Simulation summary

Formula & System & Method & Remark & Result \\
\hline
(0001)-oriented wurtzite Al0.75Y0.25N between short-circuited silicon-terminated CoSi2(111) electrodes & 8 cation planes thick, ordered alloy with zigzag chains of the rarer cation, fluorite-type CoSi2 strained to fit the film, abrupt single-domain model, at the interface that the polarization points away from & r²SCAN+rVV10 & not checked against measurements; an electrode reconstructed & number of contacts per unit area between film N and electrode Si atoms 8.1 per nm²; minimum d(N–Si) across the interface (film N, electrode Si) 1.76 Å; average N(film)–Si(electrode) contact distance 1.82 Å; number of contacts per unit area between film N and electrode Co atoms 2.7 per nm²; minimum d(N–Co) across the interface (film N, electrode Co) 2.19 Å; average N(film)–Co(electrode) contact distance 2.19 Å \\
(0001)-oriented wurtzite Al0.75Sc0.25N between short-circuited silicon-terminated NiSi2(111) electrodes & 8 cation planes thick, ordered alloy with zigzag chains of the rarer cation, fluorite-type NiSi2 strained to fit the film, abrupt single-domain model, at the interface that the polarization points away from & r²SCAN+rVV10 & not checked against measurements & number of contacts per unit area between film N and electrode Si atoms 8.4 per nm²; minimum d(N–Si) across the interface (film N, electrode Si) 1.79 Å; average N(film)–Si(electrode) contact distance 1.82 Å; number of contacts per unit area between film Sc and electrode Si atoms 2.8 per nm²; minimum d(Sc–Si) across the interface (film Sc, electrode Si) 2.80 Å; average Sc(film)–Si(electrode) contact distance 2.80 Å \\